Computed values

We ran r2SCAN on monoclinic ZnSc8Ti9N18 (space group C2/m) and found that its width of the clear window above the lowest plasmon is 0.00 eV, its width of the hyperbolic range of photon energy is 0.00 eV, its chroma C* is 15, its lightness L* is 48, its redness a* is -8 and its yellowness b* is -13.